Computed values

| Crystal | System | Functional | Remark | p-projected spin magnetization within the atom's PAW sphere [electrons] |
|---|---|---|---|---|
| α-quartz SiO2 | Al–B complex (Al_Si–B_Si), charge -1, spin 1/2, about C1 symmetry, nucleus: O with 1 B at 1.53 Å and 1 Al at 1.84 Å, with the most spin | HSE | HSE06, which gave the structure, may spread the hole too far | 0.679 |